Simulation summary

Compound, Space group, Method, Remark, Result
La2Pt4Ga3As, P-4m2, r2SCAN, -, zz component of the La electric-field-gradient tensor in its principal axis system -4.21 ×10²¹ V/m²; EFG asymmetry parameter η at the La site 0.70; abs(CQ) for La 21.0 MHz; highest NQR transition frequency for La 4.27 MHz; zz component of the As electric-field-gradient tensor in its principal axis system -6.13 ×10²¹ V/m²; EFG asymmetry parameter η at the As site 0.00
C12H8Cl5NO, P-1, r2SCAN+rVV10, -, average Bader volume of C 9.4 Å³; average Bader volume of H 5.7 Å³; average Bader volume of O 17.0 Å³; average Bader volume of N 13.9 Å³; average Bader volume of Cl 27.9 Å³
ZrBr2, P-1, r2SCAN+rVV10, -, minimum zirconium–bromine bond distance d_min 2.63 Å
AlGaMgTe3Se, P1, HSE06, -, theoretical lowest direct bandgap 2.58 eV; theoretical band-gap energy (incl. SOC) 2.16 eV; theoretical minimum direct band gap with spin-orbit coupling 2.35 eV
Cu2RuY8, C2/m, r2SCAN, "metallic, and in good metals electrons carry most of the heat", ratio of bulk to shear moduli (K/G) 2.44; longitudinal elastic wave velocity (vl) 4.02 km/s; transverse elastic wave velocity vt 2.07 km/s; average acoustic velocity 2.32 km/s; Debye temperature (ΘD) 234 K; minimal lattice thermal conductivity (k_min) 0.52 W/m·K
Be2Li2RbF7, P2_1/c, r2SCAN, -, Rb 4p orbital occupancy per atom 6.0; occupied Rb 4p band center relative to the valence band maximum -6.33 eV; F 2p orbital occupancy per atom 5.7; occupied F 2p band center relative to the valence band maximum -1.38 eV
LiNi2Br6, C2/m, HSE06, -, theoretical band gap Eg 0.00 eV
Rh4PdPt5, P4/mmm, r2SCAN, -, d(log moment)/d(log volume) 7.13; modulus of hydrostatic compression 242 GPa
SnAu4Ca2Ge3, P-4m2, r2SCAN, -, "intraband plasma frequency 5.11 eV; root mean square (RMS) electron velocity on the Fermi surface 7.75 ×10⁵ m/s; electrical resistivity times electron MFP 15.3 ×10⁻¹⁶ Ω m²; ħω_p,min 5.02 eV; max. plasma freq. 5.15 eV; resistivity–mean free path product along the best axis 14.7 ×10⁻¹⁶ Ω m²"
K2MnSnTe4, I-42m, r2SCAN+rVV10, -, electron density-of-states effective mass 0.41 m0; conduction-band effective DOS at room temperature 6.6e+18 cm⁻³; energy difference from the first conduction band to the next with the same spin 0.53 eV; effective mass (holes) 1.3 m0; hole DOS effective mass 3.0 m0; valence-band effective DOS at room temperature 1.3e+20 cm⁻³
Cs2KPaSe4, P2/m, r2SCAN+rVV10, -, minimum protactinium–selenium bond distance d_min 2.69 Å; minimum potassium–selenium bond distance d_min 3.22 Å; minimum cesium–selenium bond distance d_min 3.48 Å
TlKGeF6, P312, r2SCAN, -, formation enthalpy -2.67 eV per atom